| crystal | case | theory | remark | lg of the substrate-to-substrate uptake rate ratio, Cu(111) divided by SiOCH, T = 350 °C |
|---|---|---|---|---|
| Cu(111) (bare) versus SiOCH, represented by methylated amorphous SiO2 with 2.8 Si–CH3 and 1.4 OH per nm² | initial uptake of bis(cyclopentadienyl)cobalt after the inhibitor acetic acid (100 Pa; a full layer wherever it stays), p_precursor = 10 Pa | transition-state theory on rev-vdW-DF2//r²SCAN+rVV10 (no better than guessing on published processes) | this method missed its lab check on sticking probabilities; first steps on ideal surfaces, not a film's selectivity; one patch of a glass that a learned potential made; the slab may have a lower form; this approach missed its lab check on selectivity; uptake on Cu(111) may be too low; uptake on SiOCH is rough | 9.2 |